Computed values

compound & symmetry & case & functional & remark & ²⁷Al isotropic hyperfine coupling constant [MHz] & b(²⁷Al) = (A$_{∥}$ − A$_{iso}$)/2 [MHz] \\
\hline
wurtzite AlN & P63mc & Ge on Al's site next to Li on Al's site, charge +1, spin 1, about C1 symmetry, nucleus: Al with 4 N at 1.87 to 1.89 Å, 1.89 Å from the atom with the most spin, mean of 2 alike & r2SCAN on HSE06 geometries & the ground state is unsure; the isotropic part lacks core polarization & -12.8 & 0.48 \\
corundum (Al$_{2}$O$_{3}$) & - & H$_{\mathrm{i}}$-Y$_{\mathrm{Al}}$, charge 0, spin 1/2, about C1 symmetry, nucleus: Al with 6 O at 1.87 to 1.97 Å and 1 H at 1.91 Å, 1.91 Å from the atom with the most spin & PBEsol on HSE06 geometries & this charge is never the stable one; the isotropic part lacks core polarization & -16.6 & 3.45 \\